First-principles data

r²SCAN+D3(BJ) run on Na₂Ga₂STe₃ (P3m1) finished: mean density of states in a window of roughly ±0.2 eV centred on E_F = 0.808 states/eV per atom